First-principles data

compound; case; theory; remark; quadrupole coupling C_Q of ²H [MHz]; field-gradient asymmetry η
amorphous InGaZnO4 of low density (4.75 g/cm³); "H atom (neighbours In at 1.79 Å (which has 4 O), In at 2.13 Å (5 O); nearest O at 2.63 and 2.78 Å) at an O vacancy holding two H (charge 0; as two H on metals; the missing O was bonded to 2 In, 1 Ga and 1 Zn; nearest metals In at 2.0 Å, Ga at 2.3 Å, In at 2.5 Å, Zn at 2.5 Å and Zn at 3.4 Å)"; HSE06 on r²SCAN geometries; "such values missed their lab check, which had only other elements; a learned potential made the glass"; 0.059; 0.24
amorphous gallium-zinc oxide (1:1 Ga:Zn); "H atom (neighbours Zn at 1.60 Å (which has 3 O), Zn at 1.86 Å (4 O); nearest O at 2.40 and 2.50 Å) at interstitial H (charge -1; as H on metal; nearest metals Zn at 1.6 Å, Zn at 1.9 Å, Ga at 2.2 Å, Ga at 3.0 Å and Ga at 3.1 Å)"; r2SCAN meta-GGA; "such values missed their lab check, which had only other elements; a learned potential made the glass; usually not the lowest form at this charge"; 0.060; 0.23
amorphous indium gallium zinc oxide with an atomic ratio of In:Ga:Zn = 1:1:4; "H atom (neighbours Zn at 1.68 Å (which has 3 O), Zn at 1.72 Å (3 O); nearest O at 2.83 and 2.93 Å) at an O vacancy holding one H (charge -1; as H on metal; the missing O was bonded to 1 In and 2 Zn; nearest metals Zn at 1.9 Å, Zn at 1.9 Å, In at 2.5 Å, Zn at 3.0 Å and Ga at 3.1 Å)"; LAK on r²SCAN geometries; "such values missed their lab check, which had only other elements; a learned potential made the glass; metals trap two of the electrons, and in HSE06 such forms are almost never as stable as charge +1; includes a lasting rearrangement of the glass"; 0.049; 0.73
amorphous gallium-zinc oxide (1:2 Ga:Zn); "H atom (neighbours Zn at 1.83 Å (which has 3 O), Ga at 1.85 Å (4 O), Zn at 1.87 Å (3 O); nearest O at 2.40 and 2.70 Å) at an O vacancy holding two H (charge +2; as one H on metal and a hydroxyl; the missing O was bonded to 1 Ga and 3 Zn; nearest metals Ga at 1.9 Å, Zn at 1.9 Å, Zn at 2.1 Å, Zn at 2.8 Å and Zn at 3.3 Å)"; LAK on r²SCAN geometries; "such values missed their lab check, which had only other elements; a learned potential made the glass"; 0.031; 0.82
amorphous indium gallium zinc oxide with an atomic ratio of In:Ga:Zn = 1:1:2; "H atom (neighbours In at 1.72 Å (which has 4 O); nearest O at 2.52 and 2.66 Å) at an O vacancy holding one H (charge +1; as H on metal; the missing O was bonded to 2 In and 2 Zn; nearest metals In at 1.9 Å, Zn at 2.5 Å, In at 2.6 Å, Zn at 3.0 Å and Zn at 3.4 Å)"; LAK on r²SCAN geometries; "such values missed their lab check, which had only other elements; a learned potential made the glass"; 0.063; 0.07
amorphous indium gallium zinc oxide with an atomic ratio of In:Ga:Zn = 2:1:2; "H atom (neighbours In at 1.70 Å (which has 4 O), In at 2.11 Å (5 O); nearest O at 2.26 and 2.40 Å) at an O vacancy holding one H (charge -1; as H on metal; the missing O was bonded to 3 In and 1 Ga; nearest metals Ga at 1.6 Å, In at 2.2 Å, In at 2.4 Å, In at 2.5 Å and Ga at 3.4 Å)"; r2SCAN meta-GGA; "such values missed their lab check, which had only other elements; a learned potential made the glass; it may ionize in a larger cell; metals trap two of the electrons, and in HSE06 such forms are almost never as stable as charge +1; includes a lasting rearrangement of the glass"; 0.071; 0.14
amorphous gallium-zinc oxide (2:1 Ga:Zn); "H atom (neighbours Ga at 1.57 Å (which has 3 O); nearest O at 2.38 and 2.42 Å) at an O vacancy holding one H (charge -1; as H on metal; the missing O was bonded to 2 Ga and 1 Zn; nearest metals Ga at 1.4 Å, Zn at 1.5 Å, Ga at 2.1 Å, Zn at 3.1 Å and Ga at 3.3 Å)"; LAK on r²SCAN geometries; "such values missed their lab check, which had only other elements; a learned potential made the glass; metals trap two of the electrons, and in HSE06 such forms are almost never as stable as charge +1"; 0.079; 0.12
Ga2O3 with an amorphous structure; "H atom (neighbours Ga at 1.56 Å (which has 3 O), Ga at 1.65 Å (4 O); nearest O at 2.21 and 2.24 Å; H at 2.15 Å) at an O vacancy holding two H (charge 0; as two H on metals; the missing O was bonded to 3 Ga; nearest metals Ga at 1.7 Å, Ga at 1.9 Å, Ga at 2.1 Å, Ga at 2.9 Å and Ga at 3.2 Å)"; HSE06 on r²SCAN geometries; "such values missed their lab check, which had only other elements; a learned potential made the glass"; 0.108; 0.34